{"formula": "clean, stepped (001) surface of silicon (2×1, SB steps, rebonded edge)", "case": "reaction H2O(g) → OH* + H* (dissociative adsorption) at two neighbouring rebonded atoms at a step's foot (bare Si and bare Si), 4.73 nm² cell", "xc": "RPBE//r2SCAN+rVV10", "remark": "r2SCAN+rVV10 missed its lab check on barriers; a structure isn't fully relaxed; its electronic state is in doubt; the steps were kept buckled, though a level form with spins is lower in some methods", "activation energy of the reverse reaction [eV]": 1.92}
{"formula": "BH2OC(CH3)(CHC(CH3)(O))(a) → BHOC(CH3)(CHC(CH3)(O))(a) + H(a) on molybdenum(110)", "xc": "RPBE//rev-vdW-DF2", "remark": "not checked against measurements", "reaction energy with each species adsorbed separately [eV]": -0.28}
{"formula": "InGaZnO4 in the amorphous phase", "case": "In atom (bonded to 6 O at 2.05 to 2.37 Å), defect-free, quenched sample 7", "xc": "r2SCAN with semicore states", "remark": "such values missed their lab check, which had only other elements; a learned potential made the glass", "C_Q (e²qQ/h) of ¹¹⁵In [MHz]": -222}
{"formula": "AlHCl2* → AlCl2* + H* on Al/Ir-terminated IrAl(110)", "xc": "RPBE//rev-vdW-DF2", "energy of the activated complex relative to the reactant in the gas phase [eV]": -2.13}
{"formula": "the gas-phase dissociation AsO2Cl⁺ → AsOCl + O⁺", "xc": "ωB97M-V//ωB97X-D3(BJ)", "remark": "not checked against measurements", "ΔE_diss(0 K) [eV]": 4.92}
{"formula": "surface reaction CH2CHCH(ads) + O(ads) → CH2CHC(ads) + OH(ads) on Rh(111)", "xc": "rev-vdW-DF2", "C-H bond length in the transition state (breaking bond) [angstrom]": 1.42, "H-O bond length in the transition state (forming bond) [angstrom]": 1.28, "transition-state imaginary-mode wavenumber with immobile slab atoms, sign dropped [1/cm]": 1700, "net adsorbate charge at the transition state from Bader analysis [e]": -0.91, "zero-point energy contribution to the forward activation barrier [eV]": -0.17}
{"formula": "clean (100)-oriented TiN surface", "case": "O atom (bonded to C; O-C 1.15 Å) of intact adsorbed W(CO)6, coverage 0.86 per nm²", "xc": "PBEsol ΔSCF on r2SCAN+rVV10 geometries", "remark": "its lab check passed, but had no case like this; a charge-transfer final state, so the main line may lie higher", "O 1s core-level binding energy (CLBE, Fermi-level reference, aligned to one measured peak) [eV]": 533.09}
{"formula": "Ti (titanium)", "sg": "#194", "case": "slip by 1/3[-12-10] on the (10-10) plane, under 2% tensile biaxial strain in the plane", "xc": "PBEsol on r2SCAN geometries", "remark": "not checked against measurements", "unstable SFE with out-of-plane relaxation only [mJ/m²]": 373}
{"formula": "the gas-phase dissociative ionization e⁻ + AcOtBu → (CH3)3COC(O)CH2 + H⁺ + 2 e⁻", "case": "parent molecule: tert-butyl acetate", "xc": "ωB97M-V//ωB97X-D3(BJ)", "reaction threshold energy from thermochemistry at 0 K [eV]": 17.64}
{"formula": "gaseous GaH(NH3)", "case": "name: amminehydridogallium", "xc": "binary-encounter-Bethe (BEB) theory on Hartree-Fock orbitals with an ωB97M-V threshold", "remark": "not checked against measurements", "total electron-impact ionization cross section at 8 eV [Å²]": 0.260, "total electron-impact ionization cross section at 10 eV [Å²]": 1.05, "total electron-impact ionization cross section at 12 eV [Å²]": 1.75, "total electron-impact ionization cross section at 15 eV [Å²]": 2.77, "total electron-impact ionization cross section at 20 eV [Å²]": 4.22, "total electron-impact ionization cross section at 30 eV [Å²]": 6.06}
{"formula": "WSi2 (tungsten disilicide)", "sg": "#139", "case": "off-center Cl_W", "xc": "PBEsol + defect scattering theory", "remark": "not checked against measurements; only the initial slope, as a whole at.% may add far less", "direction-averaged residual resistivity per atomic percent in the dilute limit [μΩ cm per at.%]": 94.4}
{"formula": "AsH3 on unpassivated, bare Ru(0001)", "case": "coverage 0.99 per nm², intact", "xc": "rev-vdW-DF2", "remark": "at best metastable, as a reacted form is lower in r2SCAN+rVV10", "shortest interfacial As-Ru bond, adsorbate As to substrate Ru [angstrom]": 2.44}